Computed values

LaCo3 (space group R-3m) | DFT-r2SCAN | density ρ 8.25 g cm⁻³ | energy above the convex hull of competing phases 99 meV/atom | atomisation energy per atom 4.46 eV atom⁻¹ | total DOS at the Fermi energy 0.90 per eV per atom
Zn3Ga2Te6 (space group C2) | DFT-r2SCAN | density ρ 5.55 g cm⁻³ | energy above the convex hull of competing phases 12 meV/atom | atomisation energy per atom 2.65 eV atom⁻¹
K2PtCl4 (space group P4/mmm) | DFT-r2SCAN | density ρ 3.38 g cm⁻³ | energy above the convex hull of competing phases -6 meV/atom | atomisation energy per atom 3.38 eV atom⁻¹ [expt.: density 3.382 g/cm³ (tetragonal)]
NbMn2As (space group #225) | DFT-PBE | density ρ 8.88 g cm⁻³ | energy above the convex hull of competing phases 264 meV/atom | atomisation energy per atom 4.53 eV atom⁻¹ | total DOS at the Fermi energy 0.15 per eV per atom
Tl4OCl2 (space group #123) | r2SCAN+rVV10 | density ρ 7.20 g cm⁻³ | energy above the convex hull of competing phases 108 meV/atom | atomisation energy per atom 3.00 eV atom⁻¹
Mn3Co6Ga2Ge6 (space group R-3m) | DFT-r2SCAN | density ρ 7.75 g cm⁻³ | energy above the convex hull of competing phases 166 meV/atom | atomisation energy per atom 3.98 eV atom⁻¹ | total DOS at the Fermi energy 0.44 per eV per atom
Sc5Pt3C (space group #193) | DFT-r2SCAN | density ρ 8.65 g cm⁻³ | energy above the convex hull of competing phases 19 meV/atom | atomisation energy per atom 6.04 eV atom⁻¹ | total DOS at the Fermi energy 0.57 per eV per atom
SrBi2Te2S2 (space group #166) | r2SCAN+rVV10 | density ρ 6.35 g cm⁻³ | energy above the convex hull of competing phases 18 meV/atom | atomisation energy per atom 3.51 eV atom⁻¹
KAu2In (space group #63) | DFT-r2SCAN | density ρ 9.19 g cm⁻³ | atomisation energy per atom 2.82 eV atom⁻¹ | total DOS at the Fermi energy 0.235 per eV per atom
Ba(N3)2 (space group #11) | r2SCAN+rVV10 | density ρ 3.31 g cm⁻³ | energy above the convex hull of competing phases 53 meV/atom | atomisation energy per atom 4.72 eV atom⁻¹ [expt.: density 3.22 g/cm³]
Li4Cu2Ga13 (space group #160) | DFT-r2SCAN | density ρ 5.05 g cm⁻³ | energy above the convex hull of competing phases 101 meV/atom | atomisation energy per atom 2.82 eV atom⁻¹ | total DOS at the Fermi energy 0.16 per eV per atom
SmRu (space group #221) | DFT-PBE | density ρ 10.01 g cm⁻³ | energy above the convex hull of competing phases 98 meV/atom | total DOS at the Fermi energy 0.65 per eV per atom